a single water molecule incorporated molecularly or as two hydroxyl groups in amorphous InGaZnO4 with a low density of 5.53 g cm⁻³ (Fermi level at the conduction band minimum, versus a gas-phase water molecule) was studied in DD-PBE0 (remark: a learned potential made the glass; not checked against measurements, and a related check on crystals missed; without dispersion), where its standard deviation over sites beside voids of the formation energy (charge 0, as two hydroxyls) equals 0.37 eV.

a single absorbed water molecule (intact H₂O or 2 OH) in bulk amorphous Ga-Zn oxide, Ga:Zn = 5:1 (Fermi level at the conduction band minimum, versus a gas-phase water molecule) was studied in HSE06 (remark: a learned potential made the glass; not checked against measurements, and a related check on crystals missed; without dispersion), where its standard deviation over sites beside voids of the formation energy (charge 0, as two hydroxyls) equals 0.38 eV and its standard deviation over sites beside voids of the formation energy (charge 0, as a whole molecule) equals 0.41 eV.